Calculated properties

Task: estimate the r²SCAN+U result for Ca2CoTaO6 (P2_1/m).
Answer: elastic stiffness C11 269 GPa, elastic stiffness C12 104 GPa, elastic stiffness C13 119 GPa, elastic stiffness C22 334 GPa, elastic stiffness C23 108 GPa and elastic stiffness C33 282 GPa

Q: What does r²SCAN give for tetragonal HfO2?
A: The elastic stiffness C11 is 395 GPa, the elastic stiffness C12 is 246 GPa, the elastic stiffness C13 is 70.5 GPa, the elastic stiffness C33 is 315 GPa, the elastic stiffness C44 is 17.5 GPa and the elastic stiffness C66 is 184 GPa.

Task: estimate the r²SCAN result for BaPdV2O8 (P-3).
Answer: elastic stiffness C15 -0.6 GPa

Q: What does r²SCAN give for PdAl3 (P2_1/m)?
A: The elastic stiffness C11 is 110 GPa, the elastic stiffness C12 is 80.6 GPa, the elastic stiffness C13 is 96.0 GPa, the elastic stiffness C22 is 207 GPa, the elastic stiffness C23 is 85.3 GPa and the elastic stiffness C33 is 259 GPa.

Q: What does r²SCAN+rVV10 give for Ba6BiP3 (P2_1/m)?
A: The elastic stiffness C46 is -0.6 GPa.

Task: estimate the r²SCAN result for La3Ru4P4 (Immm).
Answer: elastic stiffness C11 224 GPa, elastic stiffness C12 101 GPa, elastic stiffness C13 118 GPa, elastic stiffness C22 215 GPa, elastic stiffness C23 81.4 GPa and elastic stiffness C33 209 GPa

Q: What does r²SCAN give for Sr3Cu4Al2 (C2/m)?
A: The elastic stiffness C46 is 7.9 GPa.

Task: estimate the r²SCAN result for SrCa2LaIr (P4/mmm).
Answer: elastic stiffness C11 57.8 GPa, elastic stiffness C12 15.4 GPa, elastic stiffness C13 20.5 GPa, elastic stiffness C33 99.9 GPa, elastic stiffness C44 18.1 GPa and elastic stiffness C66 11.9 GPa

Task: estimate the r²SCAN result for Mn11Pd21 (P4/mmm).
Answer: elastic stiffness C11 200 GPa, elastic stiffness C12 110 GPa, elastic stiffness C13 138 GPa, elastic stiffness C33 202 GPa, elastic stiffness C44 94.3 GPa and elastic stiffness C66 72.4 GPa

Q: What does r²SCAN give for Y3Au2Si3 (Cmcm)?
A: The elastic stiffness C44 is 49.0 GPa, the elastic stiffness C55 is 63.0 GPa and the elastic stiffness C66 is 72.0 GPa.

Task: estimate the r²SCAN result for Ag3Au4 (Immm).
Answer: elastic stiffness C11 180 GPa, elastic stiffness C12 118 GPa, elastic stiffness C13 95.3 GPa, elastic stiffness C22 155 GPa, elastic stiffness C23 119 GPa and elastic stiffness C33 180 GPa

Task: estimate the r²SCAN+rVV10 result for Ni2CuBi4 (Cmcm).
Answer: elastic stiffness C11 118 GPa, elastic stiffness C12 35.6 GPa, elastic stiffness C13 20.1 GPa, elastic stiffness C22 160 GPa, elastic stiffness C23 20.9 GPa and elastic stiffness C33 51.4 GPa

Task: estimate the r²SCAN result for Y4Ga2O (P2_1/m).
Answer: elastic stiffness C46 -6.4 GPa

Task: estimate the r²SCAN result for Ca2NiPt3Si4 (P-4m2).
Answer: elastic stiffness C11 196 GPa, elastic stiffness C12 76.2 GPa, elastic stiffness C13 118 GPa, elastic stiffness C33 205 GPa, elastic stiffness C44 60.1 GPa and elastic stiffness C66 24.8 GPa

Task: estimate the r²SCAN result for Ba2TbReO6 (Fm-3m).
Answer: elastic stiffness C11 267 GPa, elastic stiffness C12 99.7 GPa and elastic stiffness C44 59.6 GPa

Task: estimate the r²SCAN+U result for Ti2TaO6 (P4_2nm).
Answer: elastic stiffness C11 303 GPa, elastic stiffness C12 202 GPa, elastic stiffness C13 162 GPa, elastic stiffness C33 411 GPa, elastic stiffness C44 103 GPa and elastic stiffness C66 221 GPa

Task: estimate the r²SCAN+rVV10 result for C6H6CeNO8S (P-1).
Answer: elastic stiffness C45 -5.1 GPa, elastic stiffness C46 1.1 GPa and elastic stiffness C56 0.3 GPa

Q: What does r²SCAN+rVV10 give for C6H26As2Mn3N8S6 (P-1)?
A: The elastic stiffness C11 is 41.1 GPa, the elastic stiffness C12 is 10.7 GPa, the elastic stiffness C13 is 15.5 GPa, the elastic stiffness C22 is 34.9 GPa, the elastic stiffness C23 is 17.5 GPa and the elastic stiffness C33 is 44.3 GPa.

Q: What does r²SCAN give for Sc6PtBi2 (P-62m)?
A: The elastic stiffness C11 is 130 GPa, the elastic stiffness C12 is 51.9 GPa, the elastic stiffness C13 is 55.0 GPa, the elastic stiffness C33 is 101 GPa and the elastic stiffness C44 is 48.7 GPa.

Q: What does r²SCAN+U give for CaNiP2O7 (P21/c)?
A: The elastic stiffness C46 is -20.7 GPa.

Q: What does r²SCAN give for Y4Ag3Zn (P4/mmm)?
A: The elastic stiffness C11 is 106 GPa, the elastic stiffness C12 is 53.5 GPa, the elastic stiffness C13 is 52.5 GPa, the elastic stiffness C33 is 106 GPa, the elastic stiffness C44 is 37.0 GPa and the elastic stiffness C66 is 38.1 GPa.

Task: estimate the r²SCAN result for ScGe3 (Cmcm).
Answer: elastic stiffness C44 60.8 GPa, elastic stiffness C55 79.9 GPa and elastic stiffness C66 59.0 GPa

Task: estimate the r²SCAN result for ordered Hf0.5Ti1.5Zn (P4mm).
Answer: elastic stiffness C11 193 GPa, elastic stiffness C12 62.1 GPa, elastic stiffness C13 105 GPa, elastic stiffness C33 151 GPa, elastic stiffness C44 120 GPa and elastic stiffness C66 38.7 GPa

Q: What does r²SCAN+rVV10 give for C8H9N3O (P-1)?
A: The elastic stiffness C44 is 9.7 GPa, the elastic stiffness C55 is 4.0 GPa, the elastic stiffness C66 is 3.6 GPa, the elastic stiffness C14 is -0.3 GPa, the elastic stiffness C15 is -1.6 GPa and the elastic stiffness C16 is -2.5 GPa.